Simulation summary

According to PBEsol, In3PSb2 (space group P4/mmm, #123) (remark: without LO-TO splitting) has a top zone-centre optical mode of 118 cm⁻¹.

At the SevenNet-0 (machine-learned potential) level, TiVIr6 (space group P-6m2, #187) (pressure: 5 GPa) shows a mean atomic volume of 14.1 Å³/atom.